hybrid DFT (HSE06) predicts that the phosphorus-chlorine pair (PC–ClC) in 4H-carborundum (4H polytype, charge -1, spin 1/2, on the hexagonal site of C and the quasi-cubic site of C, about C1 symmetry, nucleus: P with 4 Si at 2.10 to 2.15 Å, part of the defect, 4.85 Å from the atom with the most spin) (remark: probably depends on the cell's size; the isotropic part lacks core polarization) has a ³¹P A-tensor principal component of least magnitude of -0.72 MHz, a ³¹P A-tensor principal component of second-largest magnitude of -1.07 MHz and a ³¹P principal hyperfine coupling constant (largest in magnitude) of -1.15 MHz.
hybrid DFT (HSE06) predicts that the phosphorus-nitrogen pair (PIn–NP) in zincblende indium monophosphide (space group F-43m) (charge +1, spin 1/2, about C3v symmetry, nucleus: P with 1 P at 2.26 Å and 3 In at 2.61 to 2.65 Å, 4.57 Å from the atom with the most spin, mean of 3 alike) (remark: this charge is never the stable one; the isotropic part lacks core polarization) has a ³¹P A-tensor principal component of least magnitude of 0.90 MHz, a ³¹P A-tensor principal component of second-largest magnitude of 2.42 MHz and a ³¹P principal hyperfine coupling constant (largest in magnitude) of 12.5 MHz.
hybrid DFT (HSE06) predicts that the vacancy-tellurium pair (VP–TeP) in zincblende gallium monophosphide (charge +1, spin 1/2, about C1 symmetry, nucleus: P with 4 Ga at 2.33 to 2.37 Å, 2.37 Å from the atom with the most spin) (remark: this charge is never the stable one; the isotropic part lacks core polarization) has a ³¹P A-tensor principal component of least magnitude of 88.3 MHz, a ³¹P A-tensor principal component of second-largest magnitude of 91.7 MHz and a ³¹P principal hyperfine coupling constant (largest in magnitude) of 145 MHz.
hybrid DFT (HSE06) gives B on Ga's site next to P on N's site in wurtzite GaN (space group P63mc) (charge +1, spin 1/2, about Cs symmetry, nucleus: P with 1 B at 2.15 Å and 3 Ga at 2.25 to 2.26 Å, part of the defect and with the most spin) (remark: this charge is never the stable one; the isotropic part lacks core polarization) a ³¹P A-tensor principal component of least magnitude of 32.1 MHz, a ³¹P A-tensor principal component of second-largest magnitude of 32.2 MHz and a ³¹P principal hyperfine coupling constant (largest in magnitude) of 503 MHz.